First-principles data

C (Fd-3m), Be on C's site next to O on C's site, charge -2, Cs symmetry by DFT-r2SCAN -> ⟨d(O–C)⟩ over 2 C neighbors of the defect O 1.429 angstrom, Be–O bond length at the defect 1.589 angstrom, net μ_spin 0 Bohr magnetons